Calculated properties

Ba₃Ag₃Ga (space group C2/m) by r²SCAN → bare plasma frequency ωpl 2.20 eV, root-mean-square Fermi velocity 3.05 ×10⁵ m/s, ρ0 × λ 34.0 ×10⁻¹⁶ Ω m², smallest principal plasma frequency 1.56 eV, highest plasma frequency ωp in any direction 2.64 eV, resistivity scaling figure of merit ρλ for the best axis 26.1 ×10⁻¹⁶ Ω m²
Ca2Pd3PtGa4 (space group P-4m2) by r²SCAN → bare plasma frequency ωpl 4.56 eV, root-mean-square Fermi velocity 5.54 ×10⁵ m/s, ρ0 × λ 14.1 ×10⁻¹⁶ Ω m², smallest principal plasma frequency 4.04 eV, highest plasma frequency ωp in any direction 4.81 eV, resistivity scaling figure of merit ρλ for the best axis 12.0 ×10⁻¹⁶ Ω m²
Y₂CH₂ (space group P3̄m1) by r²SCAN → bare plasma frequency ωpl 1.19 eV, root-mean-square Fermi velocity 3.58 ×10⁵ m/s, ρ0 × λ 141 ×10⁻¹⁶ Ω m², smallest principal plasma frequency 1.10 eV, highest plasma frequency ωp in any direction 1.34 eV, resistivity scaling figure of merit ρλ for the best axis 113 ×10⁻¹⁶ Ω m²
Ca₂MgZn₄Ge₃ (space group P4̄m2) by r²SCAN → bare plasma frequency ωpl 3.55 eV, root-mean-square Fermi velocity 6.96 ×10⁵ m/s, ρ0 × λ 29.6 ×10⁻¹⁶ Ω m², smallest principal plasma frequency 1.49 eV, highest plasma frequency ωp in any direction 4.22 eV, resistivity scaling figure of merit ρλ for the best axis 21.6 ×10⁻¹⁶ Ω m²
La₈Co₃Zn₂ (space group P2/m) by r²SCAN → bare plasma frequency ωpl 1.80 eV, root-mean-square Fermi velocity 2.39 ×10⁵ m/s, ρ0 × λ 38.7 ×10⁻¹⁶ Ω m², smallest principal plasma frequency 1.66 eV, highest plasma frequency ωp in any direction 1.92 eV, resistivity scaling figure of merit ρλ for the best axis 34.4 ×10⁻¹⁶ Ω m²
TiAs2 (space group C2/m) by r²SCAN → bare plasma frequency ωpl 2.87 eV, root-mean-square Fermi velocity 4.07 ×10⁵ m/s, ρ0 × λ 25.9 ×10⁻¹⁶ Ω m², smallest principal plasma frequency 2.21 eV, highest plasma frequency ωp in any direction 3.47 eV, resistivity scaling figure of merit ρλ for the best axis 18.9 ×10⁻¹⁶ Ω m²
Ca₂NiP (space group Amm2) by r²SCAN → bare plasma frequency ωpl 2.63 eV, root-mean-square Fermi velocity 3.03 ×10⁵ m/s, ρ0 × λ 23.9 ×10⁻¹⁶ Ω m², smallest principal plasma frequency 2.14 eV, highest plasma frequency ωp in any direction 3.21 eV, resistivity scaling figure of merit ρλ for the best axis 18.7 ×10⁻¹⁶ Ω m²
Ca₅Au₃ (space group I4/mcm) by r²SCAN → bare plasma frequency ωpl 2.92 eV, root-mean-square Fermi velocity 4.06 ×10⁵ m/s, ρ0 × λ 24.8 ×10⁻¹⁶ Ω m², smallest principal plasma frequency 2.80 eV, highest plasma frequency ωp in any direction 2.98 eV, resistivity scaling figure of merit ρλ for the best axis 24.1 ×10⁻¹⁶ Ω m²
CaAuSi (space group P63/mmc) by r²SCAN → bare plasma frequency ωpl 5.18 eV, root-mean-square Fermi velocity 7.33 ×10⁵ m/s, ρ0 × λ 15.4 ×10⁻¹⁶ Ω m², smallest principal plasma frequency 3.38 eV, highest plasma frequency ωp in any direction 5.88 eV, resistivity scaling figure of merit ρλ for the best axis 12.9 ×10⁻¹⁶ Ω m²
UCrB4 (space group Pbam) by r²SCAN → bare plasma frequency ωpl 1.87 eV, root-mean-square Fermi velocity 1.76 ×10⁵ m/s, ρ0 × λ 26.1 ×10⁻¹⁶ Ω m², smallest principal plasma frequency 1.82 eV, highest plasma frequency ωp in any direction 1.95 eV, resistivity scaling figure of merit ρλ for the best axis 25.2 ×10⁻¹⁶ Ω m²
Ir2GaAl (space group Fm-3m) by r²SCAN → bare plasma frequency ωpl 4.59 eV, root-mean-square Fermi velocity 6.97 ×10⁵ m/s, ρ0 × λ 20.7 ×10⁻¹⁶ Ω m²
Eu2Sc2Sn2O (space group I4/mmm) by r²SCAN → bare plasma frequency ωpl 1.05 eV, root-mean-square Fermi velocity 2.74 ×10⁵ m/s, ρ0 × λ 135 ×10⁻¹⁶ Ω m², smallest principal plasma frequency 0.83 eV, highest plasma frequency ωp in any direction 1.14 eV, resistivity scaling figure of merit ρλ for the best axis 118 ×10⁻¹⁶ Ω m²